Relaxed structures from a DFT study of a recoiling Si atom in SiO2; α-quartz structure, bonded to 4 O, 180-atom cell at 0 K, 56° from pointing at a bonded neighbour, on a line that passes 0.3 Å from the Si atom 4.9 Å ahead

They can include metastable forms, forms that only their symmetry keeps from distorting, and reference structures, such as a clean host or a free molecule. Many lattices were held, and may come from another functional. Learned potentials proposed many of the starting structures, and made any amorphous part.

A supercell after a recoil (120 O and 60 Si atoms), relaxed in r2SCAN:
180
Lattice="2.4538 -12.7503 5.4025 12.269 4.2501 -5.4025 -4.9076 8.5002 10.8049" pbc="T T T"
O 10.812 4.935 -2.973
O 8.846 3.289 -2.454
O 11.368 -1.151 -1.999
Si 7.209 0.178 -1.76
Si 9.813 4.408 -1.808
Si 12.28 0.137 -1.666
O 11.313 1.32 -1.154
O 8.9 5.619 -1.244
O 6.224 1.267 -1.098
O 8.15 -0.432 -0.591
O 10.64 3.793 -0.56
O 10.588 -4.668 -0.532
O 3.21 -0.473 -0.549
O 5.708 3.757 -0.521
Si 8.848 6.764 -0.104
Si 11.124 -6.085 0.028
Si 3.802 -1.865 0.001
Si 11.199 2.4 0.04
Si 8.672 -1.796 0.086
Si 6.189 2.347 0.131
O 5.291 -1.637 0.589
O 10.176 -1.523 0.613
O 12.549 -5.869 0.734
O 7.712 2.526 0.687
O 2.868 2.745 0.682
O 7.516 -5.959 0.799
O 7.79 6.377 1.05
O 10.057 -6.686 1.084
O 12.652 -2.345 1.137
O 2.84 -2.468 1.159
O 10.2 1.792 1.165
O 7.747 -2.223 1.345
O 5.232 1.874 1.312
Si 6.255 6.479 1.492
Si 11.175 -2.115 1.734
Si 8.649 -6.448 1.839
Si 13.682 -6.394 1.763
Si 1.363 -2.23 1.78
Si 6.217 -2.077 1.837
Si 8.732 2.001 1.822
Si 3.755 2.213 2.01
O 7.975 9.469 2.208
O 10.542 -3.493 2.287
O 3.16 0.67 2.285
O 0.802 -3.615 2.413
O 5.735 -3.497 2.428
O 5.962 5.208 2.43
O 5.948 7.831 2.374
O 8.234 -7.846 2.524
O 8.206 0.622 2.51
O 3.706 -5.148 2.729
O 6.427 -9.703 2.98
O 8.796 -5.3 2.981
O 1.419 -1.132 2.965
O 11.277 -1.09 2.976
O 6.153 -0.967 3.017
O 8.878 3.076 3.017
O 3.744 3.109 3.267
Si 4.725 -4.164 3.497
Si 9.731 -4.112 3.53
Si 2.375 0.07 3.541
Si 7.255 -8.495 3.643
Si 2.374 -8.274 3.559
Si 7.14 0.148 3.639
Si 9.871 4.169 3.661
Si 5.921 5.338 4.043
O 6.132 -7.422 4.107
O 6.111 9.89 4.072
O 3.851 -3.039 4.243
O 6.287 1.357 4.248
O 1.492 -7.116 4.257
O 8.791 -3.009 4.304
O 1.409 1.116 4.313
O 4.479 5.948 4.437
O 7.138 6.431 4.456
O 5.618 -4.898 4.628
O 10.806 -4.603 4.627
O 3.397 -8.847 4.678
O 3.406 -0.52 4.675
O 0.835 3.657 4.828
O 6.174 3.97 4.826
O 1.045 -4.581 4.897
O 7.957 -0.555 4.89
O 9.025 4.804 4.861
O 3.32 8.224 4.985
Si 6.189 -6.276 5.24
Si 3.923 -10.235 5.354
Si 3.866 -1.891 5.369
Si 8.803 -1.81 5.366
Si 1.357 2.265 5.447
Si 6.33 2.486 5.408
Si 6.242 10.88 5.385
Si 1.462 -6.045 5.462
Si 8.362 6.106 5.503
O 7.757 -6.111 5.612
Si 3.985 6.893 5.636
O 10.258 -1.396 5.896
O 7.755 10.953 5.934
O 5.393 -1.743 5.998
O -1.994 2.744 5.999
O 0.468 6.867 5.973
O 2.914 -5.879 6.145
O 0.392 -1.576 6.072
O 7.806 2.442 6.066
O 2.741 2.576 6.192
O 2.809 -10.806 6.393
O 5.283 7.264 6.527
O 5.375 -6.644 6.581
O 2.886 -2.334 6.579
O 0.321 1.745 6.606
O 5.281 2.106 6.578
O 2.905 6.151 6.58
O 5.301 10.324 6.571
O 7.978 -2.426 6.82
O 7.612 5.911 6.917
Si 1.408 -2.11 7.21
Si -1.11 2.146 7.223
Si 1.428 6.391 7.184
Si 3.846 10.648 7.213
Si 3.941 -6.415 7.279
Si 6.299 -2.078 7.27
Si 3.827 2.126 7.273
Si 8.841 2.162 7.251
Si 6.206 6.397 7.539
O 0.83 -3.493 7.815
O 0.865 5.008 7.779
O 3.392 -7.779 7.92
O 3.462 0.656 7.872
O -1.874 0.882 7.881
O 5.465 5.031 7.937
O 3.252 9.319 7.9
O 5.906 -3.459 7.973
Si 8.891 -3.441 8.03
O 8.448 0.747 7.955
O 1.497 -9.554 8.349
O 6.425 -0.87 8.301
O 1.503 -1.024 8.397
O -0.989 3.259 8.391
O 8.779 3.283 8.42
O 1.428 7.505 8.356
O 4.075 -5.293 8.451
O 3.788 3.148 8.541
Si 2.436 -8.444 9.038
Si -0.036 -4.194 8.987
Si 2.429 0.139 9.018
Si 7.369 0.236 9.043
Si -0.058 4.439 8.972
Si 4.896 -4.08 9.106
Si 4.644 4.369 9.149
O 3.91 -2.891 9.572
O 1.481 1.333 9.551
O 6.384 1.383 9.587
O -1.028 5.584 9.573
O 1.455 -7.319 9.666
O -1.028 -3.213 9.781
O -1.119 -0.675 9.841
O 3.696 5.494 9.815
O 1.015 -4.779 10.059
O 0.924 3.885 10.132
O 3.279 -0.45 10.271
O 8.181 -0.424 10.279
Si 1.259 2.42 10.731
Si 1.458 -6.148 10.768
Si -0.903 -1.954 10.787
Si 3.884 -1.842 10.814
O -2.593 2.771 11.316
O 0.574 -1.8 11.406
O 5.37 -1.578 11.391
O -0.018 1.968 11.607
O 0.408 -6.544 11.954
O 3.007 -2.49 12.008
O -1.951 -2.164 12.001
Si -1.416 2.26 12.357
Si -1.051 -6.193 12.507
Si 1.523 -2.297 12.611
O -1.799 0.853 13.063
O 0.988 -3.688 13.229
O -1.054 -5.17 13.746
Si -0.045 -4.08 14.42
O -0.899 -2.825 14.942

A supercell after a recoil (120 O and 60 Si atoms), relaxed in r2SCAN:
180
Lattice="2.4538 -12.7503 5.4025 12.269 4.2501 -5.4025 -4.9076 8.5002 10.8049" pbc="T T T"
O 10.566 5.116 -2.871
O 8.726 3.329 -2.373
Si 12.016 0.076 -1.964
Si 7.283 0.233 -1.818
Si 9.689 4.436 -1.691
O 11.062 1.14 -1.205
O 6.355 1.378 -1.163
O 8.752 5.484 -0.897
O 10.704 3.7 -0.669
O 10.704 -4.635 -0.621
O 3.476 -0.553 -0.646
O 8.188 -0.417 -0.641
O 5.783 3.851 -0.584
Si 11.223 -6.054 -0.036
Si 8.761 -1.798 -0.034
Si 11.139 2.28 -0.041
Si 6.304 2.47 0.044
Si 3.853 -1.928 0.083
Si 8.724 6.756 0.119
O 12.728 -5.896 0.522
O 10.195 -1.477 0.639
O 7.783 2.689 0.646
O 5.319 -1.692 0.704
O 0.417 -1.268 0.803
O 7.796 -2.451 1.088
O 2.861 2.872 1.098
O 10.286 -6.577 1.177
O 2.792 -2.33 1.236
O 12.614 -2.328 1.151
O 10.185 1.846 1.194
O 5.331 1.938 1.219
O 7.709 6.553 1.353
Si 8.803 -6.396 1.795
Si 13.591 -6.29 1.842
Si 6.359 -2.264 1.795
Si 11.168 -2.051 1.806
Si 8.721 2.123 1.831
Si 1.352 -2.02 1.898
Si 6.172 6.467 1.918
Si 3.981 2.139 2.068
O 8.305 -7.795 2.428
O 5.805 -3.664 2.378
O 0.682 -3.422 2.354
O 10.575 -3.43 2.385
O 3.297 0.681 2.393
O 8.109 0.755 2.431
O 8.364 9.267 2.447
O 5.635 5.17 2.508
O 6.325 -9.389 3.027
O 3.844 -5.252 3.031
O 8.817 -5.273 2.959
O 6.497 -1.24 3.029
O 11.27 -0.988 3.026
O 8.809 3.198 3.035
O 1.484 -1.05 3.177
O 6.207 7.763 3.252
Si 2.406 -8.464 3.631
Si 7.336 -8.279 3.639
Si 4.828 -4.099 3.601
Si 9.747 -4.112 3.592
Si 7.352 -0.017 3.63
Si 9.736 4.408 3.557
Si 2.43 0.172 3.665
O 4.287 2.554 3.661
Si 7.438 8.844 3.682
O 3.953 -2.847 4.146
O 8.844 5.625 4.14
O 6.497 -7.046 4.248
O 1.512 1.369 4.226
O 5.439 3.288 4.19
O 2.99 4.942 4.215
O 6.702 10.176 4.23
O 1.39 -7.373 4.254
O 8.809 -3.043 4.348
O 0.694 -4.886 4.54
O 6.306 0.859 4.457
O 3.499 7.577 4.454
O 4.125 -11.469 4.599
O 10.791 -4.682 4.673
O 8.451 -0.509 4.703
O 3.352 -9.039 4.818
O 5.721 -4.622 4.831
O 0.601 3.77 4.788
O 8.296 8.117 4.839
O 3.373 -0.38 4.866
Si 5.156 8.04 4.872
Si 3.482 5.957 5.216
Si 1.31 -6.163 5.323
Si 6.105 2.216 5.283
Si 3.882 -1.816 5.398
Si 1.323 2.468 5.394
Si 8.783 6.66 5.368
Si 6.384 11.216 5.447
Si 6.321 -5.987 5.467
Si 8.835 -1.872 5.458
O 5.17 6.397 5.641
Si 3.948 -10.278 5.689
O 2.778 -5.851 5.932
O 0.381 -1.816 5.913
O 7.535 2.738 5.908
O 0.482 6.894 5.965
O 5.326 -1.623 6.097
O 10.289 -1.599 6.103
O -2.056 2.753 6.096
O 7.706 -5.546 6.167
O 2.701 2.803 6.158
O 10.04 1.903 6.361
O 7.688 6.088 6.425
O 5.238 -6.592 6.509
O 2.875 -2.4 6.53
O 0.362 1.817 6.533
O 5.313 10.668 6.543
O 5.152 1.931 6.554
O 7.811 -2.271 6.654
O 2.871 6.19 6.701
O 2.851 -10.764 6.779
Si 8.598 2.187 7.03
Si 6.211 6.233 7.02
Si 3.765 -6.39 7.114
Si 1.381 -2.204 7.116
Si -1.07 2.107 7.195
Si 3.716 2.178 7.234
Si 1.361 6.428 7.247
Si 3.838 10.767 7.221
Si 6.331 -2.087 7.261
O -1.645 0.691 7.722
O 8.059 0.789 7.654
O 5.718 4.89 7.728
O 3.17 -7.738 7.765
O 0.932 -3.602 7.794
O 3.198 0.767 7.82
O 3.34 9.333 7.809
O 5.833 -3.487 7.928
O 0.78 5.073 7.896
O 6.161 7.503 8.026
O 1.215 -9.355 8.337
O 3.814 -5.23 8.268
O 1.355 -1.05 8.255
O 8.822 3.207 8.275
O -0.95 3.138 8.44
O 1.407 7.6 8.355
O 6.356 -1.014 8.474
O 3.849 3.223 8.472
Si 2.246 -8.286 8.982
Si 4.844 -4.23 8.952
Si -0.035 -4.076 9.006
Si 2.299 0.059 8.954
Si 7.256 0.244 8.951
Si 4.824 4.388 9.002
Si -0.063 4.333 9.062
Si -2.444 8.675 9.148
O -0.932 -2.849 9.545
O 1.37 -7.075 9.61
O 6.278 1.379 9.55
O 3.977 5.636 9.559
O 1.378 1.139 9.726
O -1.052 5.375 9.795
O 4.063 -3.225 9.917
O 3.293 -0.657 10.011
O -1.565 -0.365 10.148
O 8.279 -0.2 10.135
O 0.968 3.724 10.148
O 0.874 -4.591 10.251
Si 1.42 -6.007 10.817
Si -1.095 -1.787 10.755
Si 1.408 2.327 10.829
Si 3.841 -1.908 10.852
O 2.907 2.533 11.394
O 0.304 -1.555 11.528
O 5.272 -1.493 11.467
O -2.068 2.584 11.499
O 2.799 -2.294 12.023
O 0.415 1.926 12.045
O 0.509 -6.482 12.07
Si -0.97 -6.284 12.681
Si 1.342 -2.023 12.679
Si -1.058 2.114 12.678
O 0.844 -3.401 13.346
O -1.544 0.717 13.319
O -0.977 -5.176 13.868

A supercell after a recoil (120 O and 60 Si atoms), relaxed in r2SCAN:
180
Lattice="2.4538 -12.7503 5.4025 12.269 4.2501 -5.4025 -4.9076 8.5002 10.8049" pbc="T T T"
O 12.334 0.248 -3.308
O 10.551 5.108 -2.89
O 8.867 3.235 -2.296
O 10.503 -0.403 -1.992
Si 7.143 0.101 -1.707
Si 12.028 0.192 -1.652
Si 9.7 4.492 -1.669
O 6.21 1.272 -1.145
O 11.793 1.666 -1.091
O 8.643 5.517 -1.036
O 10.68 -4.649 -0.671
O 5.634 3.732 -0.593
O 8.073 -0.512 -0.546
O 10.711 3.96 -0.529
Si 3.919 -1.905 -0.156
Si 8.725 -1.911 -0.057
Si 11.189 -6.039 -0.031
Si 6.119 2.358 0.071
Si 11.29 2.609 0.127
Si 8.713 6.697 0.101
O 5.353 -1.627 0.528
O 10.181 -1.632 0.59
O 12.618 -5.762 0.665
O 7.6 2.57 0.67
O 7.658 -5.852 0.807
O 2.695 2.798 0.8
O 0.366 -1.226 0.935
O 2.791 -2.213 0.987
O 2.67 0.313 1.041
O 10.137 1.875 0.995
O 10.163 -6.629 1.069
O 7.761 -2.528 1.097
O 12.621 -2.413 1.149
O 5.075 1.72 1.141
O 7.75 6.421 1.329
Si 1.865 -1.01 1.529
Si 3.525 1.619 1.554
Si 6.3 -2.203 1.714
Si 8.701 2.078 1.74
Si 8.754 -6.439 1.838
Si 13.618 -6.33 1.8
Si 11.149 -2.17 1.772
Si 6.184 6.364 1.916
O 5.677 -3.561 2.322
O 8.296 -7.874 2.428
O 10.613 -3.568 2.361
O 8.237 0.664 2.364
O 5.717 4.977 2.383
O 8.132 9.33 2.418
O 6.271 -9.442 2.926
O 6.348 -1.082 2.88
O 8.835 3.147 2.935
O 3.769 -5.188 3.023
O 11.205 -1.074 2.964
O 8.902 -5.41 3.068
O 1.797 -0.839 3.124
O 6.208 7.616 3.066
O 3.407 1.446 3.154
Si 2.298 -8.448 3.541
Si 7.291 0.06 3.526
Si 7.266 -8.348 3.602
Si 9.788 -4.183 3.613
Si 4.79 -4.064 3.588
Si 9.731 4.308 3.591
Si 7.259 8.681 3.615
Si 2.489 0.374 3.972
O 1.241 -7.377 4.136
O 8.848 5.534 4.12
O 6.427 -7.092 4.157
O 8.784 -3.086 4.232
O 3.936 -2.827 4.21
O 6.361 1.195 4.215
O 3.162 7.403 4.369
O 6.525 9.902 4.478
O 8.245 -0.586 4.648
O 1.264 1.231 4.563
O 0.767 -4.874 4.652
O 10.842 -4.659 4.74
O 5.757 -4.642 4.74
O 8.266 8.044 4.699
O 3.141 -9.073 4.764
O 0.858 3.848 4.825
O 3.424 -0.337 5.069
O 4.828 5.418 5.223
Si 1.295 -6.267 5.306
Si 8.782 -1.923 5.348
Si 8.595 6.595 5.304
Si 3.797 -10.392 5.402
Si 6.357 -6.016 5.385
O 6.629 3.602 5.369
Si 3.874 -1.834 5.488
Si 6.454 2.023 5.6
Si 1.339 2.5 5.566
Si 3.913 6.679 5.567
Si 6.397 10.987 5.642
O 2.798 -6.066 5.825
O 10.269 -1.621 5.905
O -2.012 2.515 6.015
O 0.392 6.946 6.003
O 7.767 -5.69 6.064
O 5.34 -1.692 6.145
O 2.847 2.725 6.091
Si 6.126 4.95 6.071
O 7.318 6.045 6.148
O 4.998 7.762 6.158
O 7.793 1.536 6.339
O 0.343 -1.342 6.395
O 2.736 -10.999 6.483
O 5.289 -6.567 6.473
O 2.798 -2.412 6.554
O 7.851 -2.35 6.601
O 5.206 1.733 6.583
O 2.838 6.233 6.684
O 0.439 2.054 6.821
O 5.385 10.187 6.862
Si 3.817 -6.342 7.054
Si 11.185 -2.088 7.155
Si 3.777 2.064 7.239
Si 1.318 6.385 7.207
Si 1.397 -2.156 7.317
Si 6.407 -2.125 7.274
Si -1.107 2.063 7.271
Si 5.811 8.523 7.253
Si 8.966 1.761 7.397
Si 3.783 10.64 7.379
O 5.699 4.772 7.636
O 0.784 -3.591 7.746
O 0.749 4.965 7.731
O 3.129 0.702 7.811
O 3.382 -7.651 7.895
O -1.516 0.612 7.856
O 3.222 9.252 7.947
O 3.75 -5.029 8.01
O 5.928 -3.484 7.989
O 8.804 3.186 8.149
O 1.542 -9.46 8.341
O 6.525 -0.953 8.391
O 1.331 7.46 8.415
O 8.755 0.562 8.474
O 3.868 3.102 8.483
O -1.157 3.163 8.452
O 1.61 -1.265 8.643
Si 4.837 -4.241 8.9
Si -0.069 4.251 8.941
Si 4.818 4.341 8.917
Si 2.421 -8.295 9.017
Si -0.128 -4.153 8.969
Si 2.458 0.025 9.109
Si 7.393 0.108 9.23
O 3.928 5.567 9.491
O 1.424 -7.18 9.626
O -1.042 -2.966 9.576
O 6.448 1.365 9.585
O -0.979 5.3 9.725
O -1.348 7.851 9.71
O 4.053 -3.156 9.811
O 1.501 1.043 9.896
O 1.023 3.623 9.946
O 3.639 -0.506 10.084
O 0.81 -4.696 10.17
O -1.736 -0.546 10.269
O 7.902 -0.547 10.638
Si 1.367 -6.074 10.804
Si -1.051 -1.905 10.803
Si 3.98 -1.897 10.816
Si 1.362 2.338 10.854
O 0.441 -1.543 11.316
O 5.455 -1.666 11.472
O -2.388 2.552 11.644
O 0.198 2.033 11.921
O 0.415 -6.601 12.004
O 2.919 -2.215 11.985
O -1.871 -2.549 12.055
Si 1.404 -2.021 12.525
Si -1.216 2.174 12.675
O 0.883 -3.452 13.038
O -1.559 0.748 13.346
O -1.055 -5.168 13.674
Si 0.021 -4.101 14.234
O -0.808 -2.946 15.011
